crystal, symmetry, method, formation energy [eV/atom]
F3KLi2O3W, Immm, r²SCAN+rVV10, -2.8
double perovskite MgO6Sr2U, -, r²SCAN, -3.3